r2SCAN run on Al₂AsAu₅Sr (space group Pmmn, orthorhombic) finished: formation energy = -0.5 eV atom⁻¹